[r²SCAN] Mn10Sn3Si3 (P-62m): D_calc = 6.82 g/cm³, formation energy ΔEcp relative to the most competing phases = 159 meV/atom, atomisation energy per atom = 3.57 eV atom⁻¹, N(EF) = 0.44 per eV per atom